Calculated properties

## TaNbAu2 [Cmm2], (010) slab, t_film = 8.4 Å
DFT-PBEsol results
work function φ: 4.74 eV

## Hf4AlC2Te [P-6m2], (11-20) slab, t_film = 8.4 Å
DFT-HSE06 results
work function φ: 3.62 eV

## TaCu, (101) slab, film thickness ~10 Å, {221}-oriented with respect to the parent cubic axes
MS-B86bl results
work function φ: 4.42 eV

## Mn2Fe2Co3 [Imm2], (100) surface, 6.1 Å film
DFT-r2SCAN results
remark: doubtful
work function φ: 4.13 eV

## SrRh2Sn2 [I4/mmm], (101) slab, t_film = 12.3 Å
r²SCAN+SOC results
work function φ: 4.24 eV

## InAu2Sb [P4/mmm], (110) slab, t_film = 11.2 Å
MS-B86bl results
remark: doubtful
work function φ: 4.34 eV

## V4SbSe8 [F-43m], (001) surface, 10.2 Å film
HISS results
remark: doubtful: this k-mesh is coarse for a metal
work function φ: 5.50 eV

## TiPtAu [I4mm], (110) slab, t_film = 9.4 Å
r²SCAN+SOC results
work function φ: 4.79 eV